Computed values

## alpha-alumina [R-3c], O-site Cl neighboring interstitial H, charge +1, spin 1/2, about C1 symmetry, nucleus: Cl with 4 Al at 2.14 to 2.26 Å, part of the defect, 3.64 Å from the atom with the most spin
PBEsol on HSE06 geometries results
remark: this charge is never the stable one
³⁵Cl quadrupole coupling constant: 13.4 MHz
∫(ρ↑ − ρ↓) dV over the atom's Voronoi cell: 0.000 electrons